At the HSE06 hybrid DFT level, BiPbO2I (space group Cmmm) shows an E_f of -1.07 eV atom⁻¹.